Simulation summary

| compound | symmetry | system | experimental value | theory | remark | surface formation energy [J m-2] |
|---|---|---|---|---|---|---|
| CsKS | F-43m | (110) surface, 10.9 Å film | - | RPBE | - | 0.18 |
| CoPd3 (111) | Pm-3m | 6.7 Å film | - | PET-OMat-S (machine-learned potential) | - | 1.41 |
| Ti3N2 (0001) | R-3c | 7.2 Å film | - | DFT (r2SCAN) | - | 3.09 |
| Ga3AlAs4 (11-20) | P3m1 | 8.0 Å film | - | WC | doubtful: it includes the strain energy of another functional's geometry | 0.63 |
| BAl2P2As (100) | Imm2 | 5.5 Å film | - | CHGNet 0.3.0 (machine-learned potential) | - | 0.43 |
| face-centered cubic gold (111) | - | 16.5 Å film | Au (fcc, Fm-3m): mean surface energy = 1.4 J/m² (solid surface tension) | DFT-PBEsol | - | 0.97 |
| WMo3N2 (100) | Imm2 | 8.4 Å film | - | RPBE | doubtful: it includes the strain energy of another functional's geometry | 1.78 |
| zincblende gallium phosphide (110) | F-43m | 7.7 Å film | surface energy = 0.94 J/m² ((110) face, fracture energy, fracture experiments) | revPBE | doubtful: it includes the strain energy of another functional's geometry | 0.67 |
| IrAl3 (010) | C2/m | 7.3 Å film | - | SevenNet-l3i5 (machine-learned potential) | - | 1.45 |
| Ga3AsSb2 (100) | Imm2 | 4.2 Å film | - | DFT-PBEsol | - | 0.49 |
| FeSi-type PtAl (001) | - | 7.3 Å film | - | DFT (r2SCAN) | doubtful: it includes the strain energy of another functional's geometry | 1.51 |
| ZrTaSi4 | F222 | (110) surface, 8.5 Å film | - | DFT-PBEsol | - | 2.54 |
| TiNiSi (001) | P4/nmm | 12.4 Å film | - | MACE-MPA-0 (machine-learned potential) | - | 1.96 |
| InGaSb2 | P3m1 | (11-20) surface, 9.1 Å film | - | DFT (LDA) | doubtful: it includes the strain energy of another functional's geometry | 0.47 |
| corundum-type gallium oxide (0001) | - | 9.0 Å film | - | DFT-PBEsol | - | 1.11 |
| hcp silver (0001) | P6_3/mmc | 7.3 Å film | Ag (Fm-3m): mean surface energy = 1.14 J/m² | WC | doubtful: it includes the strain energy of another functional's geometry | 1.02 |
| CrB-type VB | Cmcm | (001) surface, 8.9 Å film | - | DFT (LDA) | doubtful: it includes the strain energy of another functional's geometry | 4.41 |
| TaW6 (010) | Fmmm | 6.7 Å film | - | SevenNet-0 (machine-learned potential) | - | 3.70 |
| Sc3AlN4 | P21/m | (010) surface, 7.7 Å film | - | PET-MAD-S 1.6 (machine-learned potential) | - | 3.01 |
| HfWO4 (100) | Pmn2_1 | 6.1 Å film | - | PET-MAD-S 1.6 (machine-learned potential) | - | 1.23 |
| Ta3CN2 (010) | Ama2 | 13.6 Å film | - | DFT-PBE | - | 3.35 |
| pseudobrookite-type trititanium pentoxide (001) | - | 5.0 Å film | - | DFT (r2SCAN) | doubtful: it includes the strain energy of another functional's geometry | 1.08 |
| Ag4WO4 (001) | I4/mmm | 4.8 Å film | - | DFT-PBE | doubtful: it includes the strain energy of another functional's geometry | 0.14 |
| rocksalt barium selenide (001) | - | 16.4 Å film | - | TPSS | doubtful: it includes the strain energy of another functional's geometry | 0.26 |
| PtPdGeSi (100) | Pmn2_1 | 3.6 Å film | - | SevenNet-l3i5 (machine-learned potential) | - | 0.82 |
| PdSbSe (001) | P2_13 | 6.3 Å film | - | PET-OMat-S (machine-learned potential) | - | 0.40 |
| ilmenite CdSnO3 | R-3 | (11-20) surface, 5.5 Å film | - | DFT-PBEsol | - | 1.09 |
| Ag2CuAl2 | C2/m | (001) surface, 9.3 Å film | - | EAM (force field) | - | 1.21 |
| PtNiGe2 (100) | Pmn2_1 | 5.4 Å film | - | PET-OMat-S (machine-learned potential) | - | 1.12 |
| In2CTe (11-20) | R3m | 8.0 Å film | - | PET-OMAD-S+D3(BJ) (machine-learned potential) | - | 0.79 |
| TiTaSi4 (110) | F222 | 8.3 Å film | - | RPBE | doubtful: it includes the strain energy of another functional's geometry | 2.24 |
| dhcp aluminum (0001) | - | 16.2 Å film | Al (fcc, Fm-3m): mean surface energy = 1.1 J/m² | rSCAN | - | 0.90 |